Computed values

formula; space group; system; method; calculated band gap [eV]
GeSi2N4; Pm; -; HSE06@PBE; 5.20
ordered Cd0.5Hg0.5Te; P-4m2; external pressure of 4 GPa; r2SCAN; 0.50